Simulation summary

PbTiO3 (No. 15), H at an interstitial site, optimal growth conditions for forming the defect by r2SCAN with HSE06 band edges -> formation energy in the -1 charge state with the Fermi level at the valence band maximum 4.23 eV